According to r2SCAN+U, Li3MnO2F2 (Cmmm) has an energy offset ΔE to the next same-spin valence band of 0.27 eV.
According to r2SCAN+rVV10, Ag₃Sb₂F₁₈ (P2₁/c, No. 14) has an energy offset ΔE to the next same-spin valence band of 0.17 eV.
At the r2SCAN+rVV10 level, C₁₄H₁₂CuN₄O₄ (P2₁/c, No. 14) shows an energy offset ΔE to the next same-spin valence band of 0.00 eV and a separation of the valence-band edges of the two spin channels of 0.62 eV.
At the r2SCAN+U level, Mn3(PO4)2 (P21/c) shows an energy offset ΔE to the next same-spin valence band of 0.13 eV.
At the r²SCAN level, BaEu2Ti2O7 (I4/mmm) shows an energy offset ΔE to the next same-spin valence band of 0.00 eV.
According to r2SCAN+U, Mn₂FrO₄ (P1̄, No. 2) has an energy offset ΔE to the next same-spin valence band of 1.13 eV.
At the r2SCAN+U+rVV10 level, Fe₂Rb₃I₈ (P1, No. 1) shows an energy offset ΔE to the next same-spin valence band of 0.10 eV.
According to r2SCAN+rVV10, Na3Mn2Se4 (C2/c) has an energy offset ΔE to the next same-spin valence band of 0.00 eV.